| Crystal | System | Theory | Remark | Result |
|---|---|---|---|---|
| parallel-stacked bilayer MoS₂ along the AbA BcB → AbA CaC sliding path | -4% equibiaxial strain, bottom-up stacking notation, uppercase anions | optB86b-vdW | not checked against measurements | peak interlayer shear stress 463 MPa |
| bilayer of H-MoSeTe (Se-Mo-Te from the bottom) sliding from AbA BaB to AbA CbC stacking | stacking notation starts at the bottom, capitals mark anions | LDA | not checked against measurements | peak interlayer shear stress (out of AbA BaB stacking) 929 MPa |